Computed values

reaction H2O* + O* → 2 OH* on Ru(0001) precovered with 9.8 CO per nm², supercell area of 1.02 nm² by harmonic transition-state theory on r2SCAN+rVV10//rev-vdW-DF2 (remark: the same calculation in rev-vdW-DF2 missed its lab check on clean surfaces' barriers) -> lg(k<sub>f</sub>/s⁻¹) at 200 °C, site-normalised, unit coverages 6.6, lg(k<sub>f</sub>/s⁻¹) at 300 °C, site-normalised, unit coverages 7.6, lg(k<sub>f</sub>/s⁻¹) at 400 °C, site-normalised, unit coverages 8.4, log10 of the reverse rate coefficient in s⁻¹ per surface site at 300 °C, for unit coverages of the reacting species 6.8
monoclinic ZrO<sub>2</sub> of space group P21/c doped with Al (12.5% of cation sites) and Si (6.25% of cation sites), compensated by vacancies on 3.12% of O sites, zero stress, one Zr<sub>26</sub>Al<sub>4</sub>Si<sub>2</sub>O<sub>62</sub> special quasirandom structure (SQS) by r2SCAN (remark: not checked against measurements; the polar phase is strongly distorted) -> energy relative to the polar orthorhombic Pca2_1 phase -102.3 meV per formula unit
4H-SiC(11-20) surface with all other sites capped by H, band of the bend of SiH bonded to three C (mixed with the motion of the slab's own bonds; skeletal bend at C bonded to four Si; the 3rd highest in wavenumber of 3 such; one mode per cell) at the reacting site after the step SiH4(g) → SiH3* + H* (at two bonded surface atoms (bare Si and bare C)), 1.1 nm² surface cell by rev-vdW-DF2 (remark: not checked against measurements; the product may have lower forms; less sure, as it couples to atoms that were held) -> integrated IR absorption intensity per cell, polarised along the surface normal 0.6 km/mol
CH<sub>4</sub>/h-BN (single molecule, free-standing monolayer, vacancy of one N and its three neighbours, 6 rim atoms replaced by O), at the maximum of the minimum-energy path through the sheet by r2SCAN+rVV10 -> highest harmonic wavenumber of the guest with the sheet frozen 3372 1/cm, harmonic frequency of the adsorbate's 2nd highest mode (frozen substrate) 3312 1/cm, fixed-sheet ν̃_harm of the 3rd highest guest mode 3215 1/cm, ω<sub>harm</sub> of the guest (frozen membrane, 4th highest mode) 3118 1/cm, ω<sub>harm</sub> of the guest (frozen membrane, 5th highest mode) 1596 1/cm, ω<sub>harm</sub> of the guest (frozen membrane, 6th highest mode) 1571 1/cm
InGaZnO4 in P2/m, S on O's site, with its cations ordered, on the O site with 2 Ga + 2 Zn neighbours at a mean 1.99 Å, net spin 1 μB at charge +3 and 0 μB at charge +2, in a metastable form at charge +3 by HSE06 (remark: one charge is never the lowest (negative U); an unsure charge correction; such barriers missed their lab check, and real ones can be far lower) -> classical electron trapping barrier from configuration-coordinate potential energy curves, defect charge +3 before capture 1.06 eV, Marcus barrier for conduction-band electron capture by the +3 charge state 0.97 eV, classical hole capture barrier at charge +2 from the configuration coordinate diagram 0.18 eV, ΔE<sub>b</sub> for h⁺ capture (Marcus), initial charge state +2 0.17 eV
hexagonal La<sub>2</sub>O<sub>3</sub> in P-3m1, trigonal, C incorporated on the O sublattice (C<sub>O</sub>), minimum-energy configuration at every charge state by HSE06 (remark: the supercell may bias an open shell's anisotropy; not checked against measurements) -> ε(-1/-2) − E<sub>VBM</sub> at ΔV/V = -1.5% (hydrostatic) 3.679 eV, ε(-1/-2) − E<sub>VBM</sub> at ΔV/V = +1.5% (hydrostatic) 3.600 eV, CTL (-1/-2) referenced to the valence band edge, -2% in-plane biaxial strain on (001) 3.644 eV, CTL (-1/-2) referenced to the valence band edge, +2% in-plane biaxial strain on (001) 3.513 eV, thermodynamic transition level (-1/-2) relative to the valence band maximum, uniaxial stress along [100] giving -1% strain, energetically preferred orientation 3.616 eV, thermodynamic transition level (-1/-2) relative to the valence band maximum, uniaxial stress along [100] giving +1% strain, energetically preferred orientation 3.627 eV
aqueous conversion of [Nb(O2)3(H2O)]⁻ (roughly capped octahedral, singlet, ligand bound by 6 O) to [Nb(O2)3(H2O)2]⁻ (dodecahedral, singlet, ligand bound by 6 O), balanced by liquid water; ligand, in any protonation state: peroxide by LC-ωPBE-D3(BJ)/SMD//B3LYP-D4 with no outer waters (remark: not checked against measurements) -> standard ΔG at 25 °C 11.3 kJ mol⁻¹
the reaction SiF3CH3* → CH3* + SiF3* on Si-terminated tetragonal MoSi2(112) by rev-vdW-DF2 (remark: this method missed its lab check) -> reaction barrier measured from the adsorbed reactant 1.58 eV, TS energy vs. gas-phase reactant 1.28 eV
NiCl(OH) → Ni(OH) + Cl (gas phase) by ωB97M-V//ωB97X-D3(BJ) (remark: not checked against measurements) -> bond cleavage energy at 0 K 4.19 eV
SiO<sub>2</sub> film on Si<sub>3</sub>N<sub>4</sub>, N atom (bonded to 1 H at 1.01 Å and 2 Si at 1.71 to 1.75 Å; 5.1 Å from the defect's centre; 2.9 Å into the amorphous Si3N4 from the interface) at an N vacancy (charge -1; 5.8 Å into the amorphous Si3N4 from the interface) in a stack by r2SCAN ΔSCF on HSE06 geometries (remark: atoms' shifts narrowly missed their lab check; one small model of the interface) -> N 1s core-level shift relative to the same atom in the defect-free structure -0.17 eV
clean Cu(111), reaction [C4H9O3P]H* + RuCp2 → [C4H9O3P]Ru(C5H5)* + CpH (RuCp2 = bis(cyclopentadienyl)ruthenium) at a full inhibitor layer of butylphosphonic acid (bound by BuPO3H2 → PC4H10O3* + ½ H2; 5.4 per nm²), less one molecule per cell,, 1.48 nm² periodic slab, gas held at 10 Pa by transition-state theory on rev-vdW-DF2//r2SCAN+rVV10 (remark: not checked against measurements; the reference layer relaxed to a lower form; with estimated vibrations) -> Arrhenius activation energy for desorption of the gaseous product at 250 °C 1.40 eV, common logarithm of k<sub>des</sub> in s⁻¹ for the volatile product at 250 °C 3.0
amorphous indium-zinc oxide (2:1 In:Zn), In atom (bonded to 6 O; 3.94 Å from the defect) at an O vacancy (charge +2; the missing O was bonded to 4 In; nearest metals In at 2.0 Å, In at 2.1 Å, In at 2.3 Å, In at 2.6 Å and In at 3.4 Å) by r2SCAN (remark: not checked against measurements; a learned potential made the glass; without the cell's charged background, about 0.2 eV higher per unit of positive charge; with the core hole its sign may differ) -> initial-state indium 1s core-electron binding energy minus its mean value in the film without defects 0.04 eV, ΔE<sub>B</sub>(In 1s, initial state) with respect to the same site in the defect-free cell 0.00 eV
interstitial H atom near the interface of Al<sub>2</sub>O<sub>3</sub> with GaN(0001), interface 1: Ga-face GaN(0001)/Al<sub>2</sub>O<sub>3</sub>, 2.5 Å into GaN, coordination: 1 N (q = +1), 2 Ga (q = -1) by HSE06 (remark: one site in one model; a metastable level; this method missed its lab check) -> trap energy E<sub>T</sub> − E<sub>V</sub> for the 0/-1 transition, with respect to the GaN valence band 1.76 eV, (0/-1) charge transition level below the CBM of GaN 1.45 eV, (0/-1) charge transition level above the VBM of amorphous Al<sub>2</sub>O<sub>3</sub> 2.16 eV, E<sub>C</sub> − E<sub>t</sub> (0/-1, a-Al<sub>2</sub>O<sub>3</sub>) 3.28 eV
gas-phase DEA channel W(OH)4 + e⁻ → W(OH)3 + OH⁻ by r2SCAN-D4//ωB97X-D3(BJ) (remark: not checked against measurements; a ground state's spin is unsure) -> thermochemical threshold E<sub>th</sub>(0 K) 2.82 eV
YCuAs<sub>2</sub> (yttrium copper arsenide) in P4/nmm, tetragonal, structure optimized with r2SCAN by PBEsol -> average Fermi velocity 11.0 ×10⁵ m/s
gaseous IrMeCl2, name: dichloro(methyl)iridium by ωB97M-V//ωB97X-D3(BJ) (remark: a ground state's spin is unsure) -> change in cation energy upon geometry optimization from the neutral structure -0.08 eV